Simulation summary

Q: What does HSE06-D3(BJ)//r2SCAN+rVV10 give for the reaction O-H* + ZrCp(NMe2)3 → O-Zr(C5H5)(NMe2)2* + HNMe2 (first ligand exchange) on hydroxylated m-ZrO₂(-111), OH_br density = 4.5 nm⁻² (br = bridging) (1.33 nm² supercell) (remark: not checked against measurements)?
A: The energy of reaction between isolated reactants and isolated products is -2.46 eV, the E_rxn at the most stable site found (separated products vs. separated reactants) is -3.24 eV, the reaction energy from separated reactants to adsorbed products, before desorption is -2.77 eV and the product desorption energy is 0.32 eV.

Q: What does DD-PBE0 on HSE06 geometries give for Cl on C's site next to interstitial H in 4H-SiC (space group P63mc) (4H polytype, charge +1, spin 1/2, on the quasi-cubic site of C, about C1 symmetry, nucleus: Si with 4 C at 1.88 to 1.89 Å, 4.88 Å from the atom with the most spin) (remark: the isotropic part lacks core polarization)?
A: The isotropic part of the ²⁹Si hyperfine tensor is -34.1 MHz and the anisotropic ²⁹Si hyperfine constant b (A∥ = a + 2b) is -1.12 MHz.

Q: What does transition-state theory on RPBE//r2SCAN+rVV10 give for the etch step Cl2(g) → Cl (on a further Ge) + Cl (on a further Si), with the surface's Ge-Si parted (the first reaction of Cl2 near the Ge-Si dimer bond of (*Si)2(*SiH)GeH) on Si0.5Ge0.5(100)-(2×1), with one H on each dimer atom (at a site where one Ge atom starts bonded to H at 1.54, Si at 2.40, Si at 2.41, Si at 2.44 Å, 1.22 nm² cell) (remark: r2SCAN+rVV10 missed its lab check on barriers; another bond may react more easily; one random arrangement of the alloy)?
A: The log10 of the rate of passing over the activation barrier in s⁻¹ per available site, gas reactant at 1 Torr, 25 °C is -6.0, the log10 of the rate of passing over the activation barrier in s⁻¹ per available site, gas reactant at 1 Torr, 250 °C is -2.4 and the log10 of the rate of passing over the activation barrier in s⁻¹ per available site, gas reactant at 1 Torr, 600 °C is -0.3.

Task: estimate the r2SCAN result for a free-standing (111) slab, 0.67 nm thick, of cubic Ir (space group Fm-3m, cubic) (3-atomic-layer slab, ordered O adsorption on the top side at a coverage of 7.8 × 10¹⁴ atoms/cm²) (remark: not checked against measurements; magnetic here, unlike the bulk, perhaps spuriously).
Answer: oxygen adsorption energy ΔE_ads per adatom (referenced to ½ O₂, negative if favorable, without zero-point correction) -1.62 eV

Q: What does HSE06 on r2SCAN+rVV10 geometries give for a missing O atom at the (100) 180° domain wall of ferroelectric orthorhombic HfO₂ (space group Pca2₁) (with the tetragonal pattern reversed and the polar layers in register, charge +2, defect at (0.25, 0.25, 0.25) of the non-polar parent's cell, 4-fold O site, one defect per 51 Å² of wall) (remark: not checked against measurements; uncorrected for its images' field, which can attract the wall)?
A: The defect energy offset between the two domains, magnitude is 0.008 eV.

Q: What does B3LYP-D4/C-PCM give for the third intermediate in the aqueous cleavage of the Si-O bond of Si(OH)2F-OSiH3 (a cluster model of SiO2) by water (helped by NH4⁺) (3 further explicit waters, etchant at 1 mol/L, associative path; at this point: adduct)?
A: The distance between the central Si and the leaving O is 1.866 Å.

Task: estimate the r2SCAN with semicore states result for an O atom (bonded to 1 Ga and 2 Zn at 1.85 to 1.93 Å) in a-InGaZnO (In:Ga:Zn = 1:1:2) (pristine structure from quench run 1) (remark: such values missed their lab check; a learned potential made the glass).
Answer: oxygen-17 quadrupolar coupling C_Q 4.27 MHz

Task: estimate the PBEsol result for La/Ta co-substituted Pca2₁ ZrO₂ (La on 12.5% of cation sites, Ta on 12.5% of cation sites) (fully relaxed (zero stress), one Zr₂₄La₄Ta₄O₆₄ SQS realization, single ferroelectric domain, Voigt axes 1 ∥ long lattice vector and 3 ∥ P counted from fluorite) (remark: not checked against measurements; the polar phase is strongly distorted).
Answer: C11 195 GPa, C22 330 GPa, C33 306 GPa, C23 118 GPa, C13 58 GPa and C12 84 GPa